[r2SCAN] Mg2GeO4 (magnesium orthogermanate) in Fd-3m, Ag_Mg, substitution level 1/16: energy of substitution = 7.2 eV
[PBEsol] rhombohedral tetracesium lead hexabromide, Cu_Pb, substitution level 1/4: energy of substitution = 2.4 eV
[r2SCAN] Mg2Au9Ag in P4/mmm, Pb substituting for Mg, 1 in 4: energy of substitution = 2.2 eV
[r2SCAN+rVV10] ScAgZrSe4 in Imma, N substituting for Se (next to 1 Ag, 2 Sc and 1 Zr), 1 in 32: energy of substitution = 1.4 eV